First-principles data

Task: estimate the r²SCAN result for La diffusion via vacancies in PtAl2 (platinum dialuminide) [Fm-3m] (occupying the Al lattice site, associated with a missing Al atom).
Answer: Q_Bader(La), lowest-energy state 1.52 e, magnetic moment of the lanthanum atom in the minimum-energy configuration 0 μB, ΔV_rel (ground state) 2.1 Å³, closest La-Pt contact in the lowest-energy structure 2.80 Å and closest La-Al contact in the lowest-energy structure 3.21 Å

Task: estimate the r²SCAN result for the Ge_La-Va_O complex in A-lanthana (charge state +3, on the O site with 6 La neighbors at 2.73 Å and the O site with 4 La neighbors at 2.37–2.45 Å).
Answer: La Bader charge (one atom, 3.5 Å from the defect center) 2.11 e, La Bader charge (one atom, 3.7 Å from the defect center) 2.09 e, O Bader charge (one atom, 3.8 Å from the defect center) -1.38 e, La Bader charge (one atom, 3.9 Å from the defect center) 2.10 e, O Bader charge (one atom, 4.3 Å from the defect center) -1.37 e and O Bader charge (one atom, 4.6 Å from the defect center) -1.34 e

Q: What does r²SCAN give for La migration by the vacancy mechanism in Ti3SiC2 [P63/mmc] (on Si's site, paired with a vacancy of Si)?
A: The q_Bader(La) at the transition state is 0.24 e, the magnetic moment of La at the transition state is 0 μB, the saddle-point relaxation volume is 16.7 Å³, the shortest La-Ti interatomic distance at the saddle point is 2.50 Å and the shortest La-Si interatomic distance at the saddle point is 3.08 Å.